DFT results

a single Ta adatom on Mo(110) under 1.5% of biaxial tension / r²SCAN+rVV10 / minimum adatom–Mo distance in the ground-state adsorption geometry: 2.48 Å / h_ad at the global-minimum site (zero at the clean surface's outermost atom): 1.85 Å / Bader charge in the most favourable adsorption site: 0.23 e / abs(μ_spin) on the adatom (Hirshfeld, lowest site): 0.00 μ_B